Relaxed structures from a DFT study of an O vacancy near the interface of monoclinic ZrO2(001) on amorphous SiO2

They can include metastable forms and reference structures, such as a clean host or a free molecule. Learned potentials proposed many of the starting structures, and made any amorphous part.

A periodic cell (O177Si39Zr50, charge +1, net moment 1 μB), relaxed in r2SCAN:
266
Lattice="11.5549 0 0 0.1303 11.6515 0 0 0 26.6745" pbc="T T T"
O 0.564 4.127 0.024
O 3.467 11.4 0.041
O 10.603 1.856 0.097
O 1.182 6.771 0.143
O 8.014 8.911 0.1
O 6.191 4.157 0.29
O 2.911 8.619 0.323
O 2.801 2.277 0.474
O 0.603 9.394 0.489
O 7.52 0.262 0.605
O 9.761 5.349 0.558
Zr 5.762 11.47 0.606
O 5.521 7.021 0.68
Zr 3.606 6.664 0.832
Zr 10.079 9.08 0.978
Zr 0.803 2.29 1.22
Zr 7.809 4.517 1.212
Zr 9.208 0.79 1.395
Zr 4.777 3.143 1.377
Zr 0.151 5.659 1.577
Zr 6.851 8.035 1.643
Zr 2.404 10.269 1.556
O 3.653 4.853 1.723
O 1.196 0.35 1.789
O 8.385 2.715 1.798
O 5.872 9.793 1.864
O 10.783 7.449 2.049
O 5.491 1.416 2.358
O 10.22 10.778 2.421
O 0.922 3.861 2.537
O 7.786 6.21 2.464
O 8.675 8.722 2.715
O 10.922 1.775 2.756
O 6.346 4.022 2.825
O 1.859 6.412 2.755
O 3.867 11.006 2.824
O 3.535 2.849 3.23
O 10.426 5.184 3.245
O 8.198 0.559 3.279
O 1.288 9.789 3.267
O 5.822 7.61 3.426
Zr 0.215 0.022 3.699
Zr 7.217 2.313 3.715
Zr 2.653 4.651 3.715
Zr 9.552 7.029 3.734
Zr 4.937 9.46 3.797
Zr 4.005 1.062 4.051
Zr 8.764 10.391 4.106
Zr 10.944 3.403 4.173
Zr 6.366 5.721 4.173
Zr 1.7 7.99 4.195
O 1.958 0.758 4.445
O 8.934 3.054 4.533
O 4.365 5.383 4.497
O 6.735 10.093 4.481
O 11.294 7.568 4.643
O 5.905 1.34 5.049
O 1.311 3.667 5.11
O 8.267 5.985 5.13
O 3.621 8.342 5.06
O 10.64 10.639 5.071
O 11.25 1.479 5.367
O 6.667 3.822 5.415
O 2.083 6.117 5.43
O 9.024 8.461 5.4
O 4.451 10.818 5.398
O 3.615 2.085 5.918
O 8.353 11.423 5.928
O 10.572 4.438 5.984
O 5.984 6.696 6.03
O 1.346 9.05 5.973
Zr 1.602 1.75 6.34
Zr 8.544 4.087 6.404
Zr 3.955 6.395 6.41
Zr 10.908 8.682 6.429
Zr 6.35 11.059 6.363
Zr 5.354 2.777 6.747
Zr 9.977 0.425 6.753
Zr 0.767 5.104 6.831
Zr 7.744 7.404 6.823
Zr 3.122 9.741 6.763
O 6.795 9.213 7.146
O 2.176 11.545 7.088
O 9.064 2.268 7.19
O 4.426 4.591 7.189
O 11.426 6.918 7.308
O 6.243 1.068 7.691
O 1.648 3.389 7.746
O 4.023 8.036 7.747
O 10.948 10.367 7.693
O 8.626 5.708 7.807
O 0.107 1.287 8.002
O 7.076 3.646 8.044
O 4.827 10.6 7.983
O 2.471 5.958 8.084
O 9.424 8.25 8.085
O 8.853 0.075 8.547
O 2.017 9.376 8.543
O 4.283 2.451 8.567
O 11.214 4.738 8.669
O 6.679 7.08 8.707
Zr 7.973 1.894 8.977
Zr 3.343 4.248 9.046
Zr 5.702 8.887 9.005
Zr 1.098 11.202 8.956
Zr 10.307 6.57 9.155
Zr 4.722 0.611 9.338
Zr 0.147 2.92 9.434
Zr 9.441 9.92 9.415
Zr 7.145 5.255 9.496
Zr 2.498 7.622 9.502
O 2.72 0.239 9.735
O 7.445 9.583 9.796
O 5.136 4.911 9.935
O 9.709 2.426 9.957
O 0.532 7.144 10
O 6.621 0.853 10.306
O 11.329 10.215 10.262
O 2.02 3.206 10.358
O 4.431 7.808 10.422
O 9.013 5.429 10.468
O 0.461 0.995 10.622
O 7.394 3.32 10.602
O 5.181 10.316 10.58
O 2.858 5.644 10.7
O 9.767 7.982 10.802
O 4.334 1.65 11.121
O 2.11 8.937 11.159
O 9.02 11.064 11.186
O 11.325 3.911 11.323
Zr 2.316 1.221 11.619
O 6.745 6.185 11.592
Zr 9.275 3.655 11.685
Zr 4.739 5.958 11.721
Zr 7.107 10.545 11.689
Zr 0.109 8.333 11.798
Zr 6.162 2.22 11.86
Zr 10.812 11.647 11.918
Zr 3.865 9.549 11.964
Zr 1.555 4.641 12.107
O 3.048 11.243 12.421
Zr 8.478 7.097 12.479
O 7.589 8.837 12.461
O 5.022 3.875 12.582
O 1.481 6.95 12.644
O 11.037 9.923 12.774
O 9.686 1.673 12.912
O 2.553 2.919 12.93
O 7.251 0.691 12.958
O 7.65 3.103 13.131
O 4.024 7.777 13.065
O 0.686 0.637 13.237
O 9.432 4.972 13.189
O 5.498 10.614 13.157
O 10.574 7.116 13.26
O 3.302 5.454 13.361
Si 4.014 3.105 13.628
O 4.772 1.591 13.677
Si 8.281 1.73 13.739
O 0.472 4.834 13.724
Si 2.734 6.95 13.665
Si 10.67 5.633 14.029
Si 5.046 0.049 14.317
O 1.586 9.892 14.327
O 8.195 7.009 14.469
Si 0.837 11.368 14.558
O 3.913 3.541 15.134
O 2.314 7.478 15.14
O 3.944 11.095 15.129
O 10.889 11.104 15.155
O 8.21 1.697 15.361
O 6.139 0.264 15.473
O 10.512 5.433 15.628
Si 1.618 8.87 15.609
O 9.057 9.206 15.671
O 1.542 0.39 15.792
Si 8.353 7.741 15.888
O 11.627 8.717 16.039
Si 10.457 9.858 16.117
Si 6.899 1.399 16.324
Si 2.937 11.195 16.373
O 6.005 2.752 16.532
O 6.886 7.888 16.523
Si 4.612 3.606 16.577
O 2.469 9.672 16.747
O 4.772 5.185 16.868
O 9.192 6.986 17.082
Si 10.401 5.917 17.168
O 3.47 0.312 17.615
O 3.526 2.979 17.585
O 0.239 6.602 17.631
O 10.372 10.404 17.619
O 4.673 7.757 17.745
O 7.235 0.773 17.775
Si 6.185 8.367 17.88
Si 4.272 6.203 18.032
O 6.426 9.955 17.954
O 10.152 4.758 18.317
O 2.698 6.089 18.295
Si 3.115 1.676 18.43
O 1.542 1.654 18.764
Si 7.111 11.162 18.79
Si 1.247 6.455 18.881
Si 10.168 10.706 19.181
O 5.095 5.7 19.332
O 6.764 7.746 19.279
O 8.562 10.807 19.446
O 10.826 0.416 19.547
O 4.04 1.722 19.738
O 1.32 7.83 19.711
Si 10.852 4.434 19.779
O 0.679 5.281 19.841
Si 0.419 1.484 19.923
O 6.012 11.452 19.941
O 11.199 2.887 20.043
Si 6.263 6.469 20.13
O 10.853 9.526 20.069
O 7.502 5.484 20.399
O 1.855 10.24 20.538
Si 0.756 9.036 20.598
Si 4.879 0.779 20.735
O 9.909 4.857 21.032
O 1.219 1.025 21.284
O 3.728 0.008 21.618
O 5.901 1.716 21.556
Si 8.43 5.001 21.63
O 5.587 6.855 21.567
Si 2.251 11.36 21.657
O 5.333 4.218 22.027
O 7.84 3.572 22.198
O 0.635 8.59 22.163
Si 6.329 2.999 22.409
Si 5.123 5.714 22.614
O 8.373 6.147 22.804
O 3.597 5.801 23.083
O 1.793 10.739 23.111
Si 0.859 9.446 23.516
O 6.104 2.486 23.943
O 6.04 5.857 23.949
Si 7.458 6.593 24.079
O 10.98 9.89 24.103
O 1.688 4.705 24.348
O 7.226 8.172 24.31
O 10.214 0.685 24.394
O 11.322 2.993 24.461
Si 3.218 5.139 24.511
O 8.431 10.422 24.525
O 3.557 1.413 24.606
O 1.511 8.547 24.706
O 10.774 5.517 24.809
Si 4.832 2.418 24.913
O 4.134 3.87 24.942
Si 9.94 10.835 24.87
Si 0.323 4.38 25.089
Si 11.188 1.613 25.245
Si 7.395 9.445 25.309
O 8.203 6.029 25.424
O 1.133 1.055 25.684
O 3.467 6.215 25.655
O 6.057 10.251 25.706
Si 9.766 6.236 25.844
Si 2.764 1.079 25.985
O 10.208 7.752 26.074
Si 1.431 8.286 26.295
O 5.261 1.816 26.381
O 10.055 10.857 26.497

A periodic cell (O177Si39Zr50, charge +2), relaxed in r2SCAN:
266
Lattice="11.5549 0 0 0.1303 11.6515 0 0 0 26.6745" pbc="T T T"
O 0.558 4.145 -0.002
O 3.435 11.417 0.001
O 10.587 1.877 0.086
O 1.202 6.763 0.14
O 8.024 8.92 0.092
O 6.163 4.153 0.292
O 2.783 2.287 0.458
O 2.93 8.573 0.528
O 0.619 9.411 0.476
O 7.519 0.279 0.589
O 9.756 5.354 0.569
O 5.585 7.021 0.557
Zr 5.775 11.472 0.569
Zr 3.693 6.593 0.712
Zr 10.078 9.081 0.976
Zr 0.782 2.348 1.191
Zr 7.79 4.513 1.201
Zr 9.211 0.793 1.391
Zr 4.761 3.114 1.375
Zr 2.33 10.388 1.506
Zr 0.15 5.69 1.574
Zr 6.856 8.032 1.609
O 3.657 4.853 1.702
O 1.14 0.381 1.754
O 8.377 2.715 1.792
O 5.895 9.796 1.863
O 10.812 7.479 2.086
O 5.443 1.368 2.342
O 10.235 10.779 2.435
O 0.909 3.896 2.519
O 7.759 6.21 2.465
O 8.665 8.717 2.705
O 10.923 1.79 2.756
O 6.333 3.999 2.82
O 1.872 6.439 2.773
O 3.833 10.895 2.809
O 3.512 2.837 3.21
O 10.41 5.195 3.24
O 1.361 9.742 3.23
O 8.189 0.547 3.263
O 5.705 7.577 3.322
Zr 0.19 0.036 3.716
Zr 7.223 2.308 3.721
Zr 2.642 4.656 3.711
Zr 9.519 7.021 3.738
Zr 5.008 9.465 3.806
Zr 3.992 1.047 4.041
Zr 8.779 10.389 4.111
Zr 10.932 3.421 4.173
Zr 6.343 5.708 4.165
Zr 1.594 7.958 4.238
O 1.953 0.735 4.42
O 8.926 3.047 4.536
O 4.354 5.351 4.502
O 6.754 10.056 4.504
O 11.246 7.514 4.705
O 3.569 8.372 4.949
O 5.898 1.341 5.032
O 1.301 3.666 5.093
O 8.243 5.987 5.123
O 10.65 10.629 5.07
O 11.247 1.472 5.356
O 6.659 3.831 5.411
O 2.072 6.116 5.436
O 9.006 8.468 5.399
O 4.471 10.821 5.39
O 3.607 2.082 5.887
O 8.354 11.436 5.911
O 10.561 4.444 5.981
O 5.959 6.748 5.971
O 1.311 9.036 5.991
Zr 1.595 1.754 6.34
Zr 8.532 4.089 6.417
Zr 3.943 6.391 6.405
Zr 6.35 11.071 6.386
Zr 10.868 8.677 6.473
Zr 5.342 2.783 6.744
Zr 3.105 9.748 6.737
Zr 9.967 0.432 6.772
Zr 7.719 7.406 6.829
Zr 0.751 5.106 6.85
O 2.167 11.547 7.07
O 9.064 2.275 7.196
O 4.434 4.606 7.188
O 6.799 9.228 7.154
O 11.425 6.924 7.338
O 6.235 1.077 7.684
O 1.639 3.388 7.734
O 4.014 8.05 7.693
O 10.931 10.368 7.703
O 8.611 5.713 7.803
O 0.102 1.284 7.998
O 7.067 3.646 8.043
O 4.816 10.607 7.975
O 2.467 5.957 8.085
O 9.405 8.248 8.092
O 8.83 0.074 8.541
O 4.263 2.452 8.545
O 2.021 9.383 8.534
O 11.203 4.735 8.669
O 6.645 7.073 8.679
Zr 7.964 1.901 8.99
Zr 5.685 8.895 9.004
Zr 1.093 11.201 8.964
Zr 3.338 4.253 9.055
Zr 10.297 6.57 9.177
Zr 4.708 0.618 9.342
Zr 0.137 2.918 9.445
Zr 9.426 9.922 9.435
Zr 7.133 5.26 9.507
Zr 2.48 7.628 9.506
O 2.709 0.248 9.728
O 7.43 9.57 9.804
O 5.129 4.902 9.938
O 9.701 2.423 9.961
O 0.525 7.134 10.018
O 6.61 0.859 10.303
O 11.322 10.222 10.265
O 2.013 3.213 10.352
O 4.415 7.816 10.397
O 9.007 5.427 10.467
O 0.454 0.999 10.626
O 7.388 3.325 10.605
O 5.169 10.324 10.577
O 2.857 5.65 10.704
O 9.762 7.989 10.803
O 4.323 1.664 11.111
O 2.099 8.937 11.157
O 9.01 11.068 11.185
O 11.318 3.909 11.324
Zr 2.307 1.229 11.627
O 6.738 6.193 11.58
Zr 9.269 3.655 11.699
Zr 4.731 5.952 11.73
Zr 7.096 10.547 11.698
Zr 0.104 8.334 11.816
Zr 10.675 -0.001 11.929
Zr 6.153 2.221 11.866
Zr 3.859 9.552 11.964
Zr 1.547 4.648 12.117
O 3.038 11.245 12.409
Zr 8.471 7.103 12.499
O 7.586 8.845 12.472
O 5.017 3.88 12.585
O 1.481 6.954 12.657
O 11.02 9.924 12.779
O 9.677 1.677 12.911
O 2.549 2.925 12.931
O 7.245 0.694 12.957
O 4.029 7.766 13.045
O 7.642 3.103 13.133
O 0.678 0.634 13.243
O 9.428 4.97 13.199
O 5.488 10.62 13.155
O 10.569 7.113 13.257
O 3.299 5.451 13.366
Si 4.008 3.109 13.636
O 4.766 1.593 13.668
Si 8.274 1.731 13.745
O 0.463 4.833 13.724
Si 2.74 6.951 13.671
Si 10.665 5.635 14.042
Si 5.043 0.054 14.322
O 1.589 9.895 14.326
O 8.207 7.012 14.478
Si 0.838 11.369 14.572
O 3.912 3.534 15.143
O 2.341 7.487 15.144
O 3.941 11.098 15.127
O 10.896 11.095 15.178
O 8.211 1.698 15.363
O 6.137 0.275 15.473
O 10.53 5.448 15.642
Si 1.629 8.872 15.611
O 9.067 9.201 15.696
O 1.548 0.399 15.795
Si 8.361 7.738 15.906
O 11.637 8.695 16.025
Si 10.475 9.842 16.139
Si 6.901 1.403 16.332
Si 2.941 11.203 16.38
O 6.011 2.758 16.537
O 6.885 7.881 16.517
Si 4.617 3.612 16.586
O 2.468 9.681 16.751
O 4.767 5.195 16.861
O 9.192 6.975 17.099
Si 10.413 5.92 17.189
O 3.484 0.32 17.616
O 3.538 2.987 17.602
O 0.241 6.618 17.665
O 10.423 10.356 17.654
O 7.247 0.772 17.777
O 4.684 7.765 17.757
Si 6.199 8.367 17.88
Si 4.281 6.209 18.036
O 6.453 9.952 17.95
O 10.171 4.75 18.328
O 2.708 6.106 18.311
Si 3.136 1.678 18.443
O 1.567 1.653 18.786
Si 7.137 11.156 18.791
Si 1.258 6.456 18.908
Si 10.199 10.688 19.209
O 5.121 5.693 19.321
O 6.795 7.739 19.268
O 8.589 10.802 19.446
O 10.857 0.401 19.558
O 4.074 1.715 19.743
Si 10.874 4.422 19.788
O 0.705 5.261 19.85
O 1.324 7.814 19.767
Si 0.44 1.477 19.939
O 6.038 11.436 19.945
O 11.211 2.874 20.06
Si 6.293 6.46 20.114
O 10.871 9.525 20.134
O 7.528 5.472 20.396
O 1.879 10.228 20.579
Si 4.909 0.766 20.737
Si 0.777 9.028 20.652
O 9.936 4.857 21.044
O 1.241 1.021 21.304
O 3.758 0.006 21.629
O 5.936 1.692 21.567
Si 8.452 4.989 21.628
O 5.617 6.848 21.553
Si 2.282 11.364 21.676
O 5.369 4.202 22.004
O 7.872 3.556 22.199
O 0.685 8.593 22.23
Si 6.361 2.986 22.399
Si 5.139 5.699 22.577
O 8.376 6.125 22.816
O 3.594 5.757 23.002
O 1.842 10.76 23.148
Si 0.933 9.46 23.57
O 6.115 2.501 23.945
O 6.021 5.854 23.938
Si 7.448 6.573 24.073
O 11.056 9.885 24.186
O 1.668 4.697 24.305
O 7.231 8.156 24.306
O 10.206 0.678 24.391
O 11.279 3.012 24.445
Si 3.201 5.125 24.431
O 8.47 10.391 24.517
O 3.551 1.437 24.577
O 10.763 5.539 24.803
O 1.631 8.594 24.776
Si 4.832 2.432 24.893
O 4.12 3.882 24.931
Si 9.967 10.825 24.883
Si 0.305 4.393 25.059
Si 11.164 1.631 25.226
Si 7.412 9.433 25.288
O 8.187 6.019 25.436
O 3.446 6.247 25.544
O 1.117 1.09 25.66
O 6.074 10.246 25.685
Si 9.751 6.232 25.849
Si 2.746 1.109 25.945
O 10.204 7.742 26.106
Si 1.486 8.283 26.35
O 5.243 1.813 26.365
O 10.055 10.87 26.517

A periodic cell (O177Si39Zr50), relaxed in r2SCAN:
266
Lattice="11.5549 0 0 0.1303 11.6515 0 0 0 26.6745" pbc="T T T"
O 0.561 4.122 0.049
O 10.608 1.85 0.104
O 8.018 8.91 0.105
O 3.501 11.404 0.06
O 1.163 6.784 0.168
O 2.906 8.656 0.206
O 6.216 4.171 0.299
O 2.807 2.284 0.494
O 0.597 9.383 0.491
O 7.516 0.272 0.607
O 9.762 5.351 0.555
Zr 5.745 11.476 0.644
O 5.489 7.021 0.774
Zr 3.555 6.76 0.985
Zr 10.088 9.081 0.984
Zr 0.811 2.259 1.245
Zr 7.826 4.524 1.229
Zr 9.2 0.792 1.398
Zr 4.784 3.178 1.386
Zr 0.153 5.642 1.587
Zr 2.437 10.187 1.577
Zr 6.855 8.04 1.662
O 1.224 0.352 1.822
O 8.389 2.718 1.814
O 3.661 4.867 1.758
O 5.9 9.806 1.878
O 10.766 7.432 2.036
O 5.514 1.444 2.37
O 10.208 10.783 2.412
O 7.802 6.214 2.474
O 0.928 3.838 2.559
O 8.687 8.726 2.728
O 10.907 1.772 2.764
O 6.354 4.037 2.836
O 1.843 6.378 2.762
O 3.893 11.044 2.808
O 3.548 2.85 3.247
O 8.197 0.565 3.288
O 10.428 5.174 3.251
O 1.233 9.8 3.266
O 5.884 7.63 3.483
Zr 0.229 0.012 3.686
Zr 7.212 2.315 3.715
Zr 2.661 4.641 3.725
Zr 9.574 7.036 3.739
Zr 4.884 9.441 3.778
Zr 4.012 1.057 4.049
Zr 1.778 8.014 4.143
Zr 8.751 10.393 4.105
Zr 10.949 3.393 4.176
Zr 6.379 5.733 4.179
O 1.965 0.755 4.466
O 8.936 3.055 4.543
O 4.374 5.399 4.505
O 6.732 10.115 4.483
O 11.311 7.596 4.613
O 5.905 1.336 5.06
O 1.313 3.66 5.127
O 8.279 5.983 5.143
O 3.653 8.32 5.11
O 10.63 10.645 5.075
O 11.253 1.481 5.378
O 6.669 3.815 5.423
O 2.092 6.109 5.435
O 9.031 8.459 5.41
O 4.434 10.811 5.393
O 3.619 2.086 5.934
O 1.369 9.075 5.947
O 8.351 11.428 5.944
O 10.577 4.439 5.991
O 5.998 6.673 6.066
Zr 1.608 1.747 6.34
Zr 6.349 11.051 6.342
Zr 8.549 4.087 6.399
Zr 3.96 6.397 6.412
Zr 10.939 8.686 6.394
Zr 9.983 0.42 6.741
Zr 5.358 2.773 6.747
Zr 0.777 5.106 6.82
Zr 7.759 7.405 6.82
Zr 3.128 9.737 6.766
O 2.187 11.547 7.108
O 9.069 2.268 7.197
O 4.422 4.583 7.196
O 6.795 9.206 7.152
O 11.431 6.919 7.298
O 6.248 1.068 7.698
O 10.958 10.37 7.69
O 1.653 3.393 7.758
O 8.633 5.709 7.817
O 4.026 8.033 7.775
O 0.112 1.29 8.009
O 7.08 3.65 8.049
O 4.833 10.6 7.987
O 2.473 5.961 8.089
O 9.435 8.252 8.089
O 2.008 9.368 8.545
O 8.864 0.076 8.555
O 4.288 2.448 8.582
O 11.218 4.741 8.675
O 6.693 7.084 8.727
Zr 7.976 1.891 8.969
Zr 3.343 4.245 9.041
Zr 5.709 8.885 9.002
Zr 1.1 11.202 8.951
Zr 10.312 6.571 9.142
Zr 4.729 0.606 9.333
Zr 0.151 2.922 9.429
Zr 9.446 9.92 9.401
Zr 7.15 5.254 9.488
Zr 2.504 7.621 9.497
O 2.727 0.228 9.748
O 7.452 9.588 9.799
O 5.139 4.917 9.938
O 9.713 2.427 9.964
O 0.534 7.152 9.996
O 6.624 0.849 10.31
O 11.327 10.211 10.264
O 2.02 3.201 10.366
O 4.433 7.804 10.438
O 9.013 5.431 10.474
O 0.464 0.993 10.623
O 7.395 3.318 10.602
O 5.185 10.312 10.583
O 2.855 5.639 10.701
O 9.767 7.977 10.81
O 4.339 1.643 11.131
O 2.11 8.945 11.161
O 9.022 11.065 11.191
O 11.327 3.915 11.327
Zr 2.32 1.218 11.616
O 6.746 6.186 11.606
Zr 9.276 3.659 11.677
Zr 4.74 5.966 11.712
Zr 7.111 10.546 11.685
Zr 0.107 8.338 11.788
Zr 6.165 2.221 11.855
Zr 10.811 11.648 11.91
Zr 3.862 9.553 11.963
Zr 1.557 4.639 12.102
O 3.052 11.247 12.44
Zr 8.479 7.097 12.471
O 7.595 8.839 12.466
O 5.022 3.874 12.58
O 1.477 6.955 12.637
O 11.045 9.928 12.776
O 9.687 1.672 12.918
O 2.553 2.919 12.936
O 7.249 0.693 12.962
O 7.651 3.105 13.133
O 4.015 7.794 13.081
O 0.684 0.642 13.238
O 9.434 4.976 13.187
O 5.5 10.612 13.163
O 10.572 7.124 13.271
O 3.302 5.463 13.357
Si 4.016 3.106 13.625
O 4.772 1.594 13.69
Si 8.28 1.732 13.737
O 0.477 4.842 13.727
Si 2.727 6.956 13.661
Si 10.672 5.635 14.024
Si 5.043 0.048 14.316
O 1.579 9.891 14.331
O 8.177 7.008 14.47
Si 0.829 11.368 14.552
O 3.922 3.563 15.127
O 2.292 7.473 15.139
O 3.941 11.1 15.137
O 10.878 11.108 15.147
O 8.204 1.699 15.362
O 6.135 0.258 15.477
O 10.5 5.427 15.624
Si 1.605 8.868 15.609
O 9.045 9.206 15.666
O 1.529 0.383 15.795
Si 8.338 7.743 15.884
O 11.615 8.729 16.052
Si 10.442 9.867 16.109
Si 6.893 1.396 16.321
Si 2.926 11.189 16.373
O 5.996 2.747 16.537
O 6.878 7.902 16.537
Si 4.605 3.603 16.576
O 2.464 9.664 16.747
O 4.774 5.175 16.895
O 9.177 6.985 17.078
Si 10.384 5.914 17.159
O 3.446 0.302 17.626
O 3.504 2.966 17.564
O 0.222 6.6 17.622
O 10.339 10.433 17.604
O 4.655 7.754 17.739
O 7.226 0.775 17.776
Si 6.162 8.374 17.888
Si 4.254 6.203 18.041
O 6.39 9.966 17.967
O 10.135 4.756 18.31
O 2.676 6.081 18.282
Si 3.091 1.674 18.425
O 1.517 1.66 18.758
Si 7.089 11.171 18.795
Si 1.229 6.457 18.871
Si 10.145 10.717 19.169
O 6.725 7.763 19.296
O 5.054 5.722 19.36
O 8.54 10.807 19.448
O 10.798 0.427 19.543
O 4.013 1.734 19.733
O 1.312 7.84 19.685
Si 10.828 4.441 19.776
O 0.654 5.293 19.839
Si 0.397 1.49 19.921
O 5.999 11.48 19.95
O 11.183 2.896 20.044
O 10.839 9.528 20.035
Si 6.224 6.49 20.157
O 7.469 5.507 20.405
O 1.837 10.248 20.519
Si 0.739 9.042 20.574
Si 4.854 0.801 20.74
O 9.876 4.863 21.019
O 1.196 1.025 21.278
O 3.704 0.016 21.611
O 5.861 1.754 21.558
Si 8.403 5.024 21.633
O 5.557 6.877 21.594
Si 2.228 11.359 21.651
O 5.288 4.251 22.053
O 0.602 8.589 22.13
O 7.801 3.601 22.2
Si 6.289 3.032 22.424
Si 5.104 5.746 22.662
O 8.373 6.18 22.794
O 1.766 10.722 23.094
O 3.602 5.866 23.181
Si 0.815 9.436 23.494
O 6.082 2.507 23.951
O 6.065 5.866 23.962
Si 7.472 6.619 24.085
O 10.935 9.9 24.055
O 7.228 8.196 24.314
O 10.228 0.696 24.397
O 1.712 4.734 24.401
O 11.368 2.986 24.474
O 8.41 10.453 24.535
O 3.553 1.442 24.63
Si 3.232 5.198 24.619
O 1.436 8.511 24.671
O 10.782 5.503 24.815
Si 4.825 2.446 24.946
Si 9.927 10.848 24.867
O 4.149 3.906 24.996
Si 0.343 4.38 25.116
Si 11.209 1.608 25.262
Si 7.389 9.464 25.329
O 8.221 6.044 25.415
O 1.146 1.035 25.708
O 6.049 10.259 25.73
O 3.463 6.246 25.776
Si 9.781 6.243 25.846
Si 2.779 1.077 26.017
O 10.216 7.761 26.058
Si 1.414 8.283 26.269
O 5.268 1.837 26.4
O 10.059 10.854 26.487
